Simulation summary

- CsBeBr3 [R3m]: DFT (r2SCAN) net moment 0.00 μB per atom
- Sn4HgEr4Se11 [C2/m, monoclinic]: DFT (PBEsol) (remark: 4f moments left out) net moment 0.00 μB per atom
- Nb2CS2 [R-3m, rhombohedral]: r2SCAN+rVV10 net moment 0.00 μB per atom
- La4B2N5 [C2/m, monoclinic]: r2SCAN+rVV10 net moment 0.00 μB per atom
- Zr5Sb3I [P63/mcm, hexagonal]: r2SCAN+rVV10 net moment 0.00 μB per atom
- AlBaRbF6 [P3m1, trigonal]: DFT (r2SCAN) net moment 0.00 μB per atom
- Al3Ca4LiN6 [C2, monoclinic]: DFT (r2SCAN) net moment 0.00 μB per atom
- half-Heusler IrTiAs: r2SCAN+rVV10 net moment 0.00 μB per atom